WNb2O8 [#31] by r2SCAN → crystallographic density D_x 5.36 g/cc, energy above the lowest-energy combination of other phases 9 meV atom⁻¹, atomization energy per atom 6.63 eV per atom
Y5Ge4Te [#59] by PBEsol → crystallographic density D_x 6.18 g/cc, energy above the lowest-energy combination of other phases 25 meV atom⁻¹, D(E_F) 0.50 per eV per atom
orthorhombic GeS [Pnma] by r2SCAN+rVV10 → crystallographic density D_x 4.17 g/cc, energy above the lowest-energy combination of other phases 39 meV atom⁻¹, atomization energy per atom 3.83 eV per atom [expt.: density = 4.24 g/cm³ (orthorhombic, single crystal, calculated from X-ray cell), cohesive energy = 715 kJ/mol (heats of formation)]
TeSe5 [#5] by r2SCAN+rVV10 → crystallographic density D_x 5.17 g/cc, energy above the lowest-energy combination of other phases 2 meV atom⁻¹, atomization energy per atom 2.67 eV per atom
TlLi2CsSiO4 [#46] by r2SCAN+rVV10 → crystallographic density D_x 5.65 g/cc, energy above the lowest-energy combination of other phases 55 meV atom⁻¹, atomization energy per atom 4.71 eV per atom
CdHgSi2As4 [#82] by r2SCAN → crystallographic density D_x 5.79 g/cc, energy above the lowest-energy combination of other phases 19 meV atom⁻¹, atomization energy per atom 2.91 eV per atom
AlMgTe2I [#122] by r2SCAN+rVV10 → crystallographic density D_x 4.23 g/cc, energy above the lowest-energy combination of other phases 36 meV atom⁻¹, atomization energy per atom 3.22 eV per atom
Zr2Ge2SbTe [P4/nmm] by r2SCAN+rVV10 → crystallographic density D_x 7.32 g/cc, energy above the lowest-energy combination of other phases -3 meV atom⁻¹, atomization energy per atom 5.04 eV per atom, D(E_F) 0.21 per eV per atom
Sn2Rh2I [#139] by r2SCAN → crystallographic density D_x 7.70 g/cc, energy above the lowest-energy combination of other phases 485 meV atom⁻¹, atomization energy per atom 3.72 eV per atom, D(E_F) 0.90 per eV per atom
Co2SeS3 [#19] by r2SCAN → crystallographic density D_x 5.40 g/cc, energy above the lowest-energy combination of other phases 36 meV atom⁻¹, atomization energy per atom 3.87 eV per atom, D(E_F) 0.28 per eV per atom
chromium aluminium carbide MAX phase [#194] by PBEsol → crystallographic density D_x 5.51 g/cc, energy above the lowest-energy combination of other phases -48 meV atom⁻¹, D(E_F) 0.73 per eV per atom [expt.: density = 5.24 g/cm³ (theoretical (X-ray) density)]
TcZnHg7Mg7Se8S8 [#6] by r2SCAN+rVV10 → crystallographic density D_x 5.39 g/cc, atomization energy per atom 3.05 eV per atom